Computed values

RuCrN₂ (space group P3m1) (using the RuWN₂ cell parameters) was studied in PBE, where its DOS within ~0.2 eV of EF equals 0.784 states/eV per atom, its spin polarisation of the electronic states near the Fermi level equals -12.15 % and its maximum local spin moment equals 1.489 Bohr magnetons.

W2S3Se (space group Cm) (at 3 GPa) was studied in PBE+D3(BJ), where its hole effective mass mh* harmonically averaged over directions equals 0.587 m₀.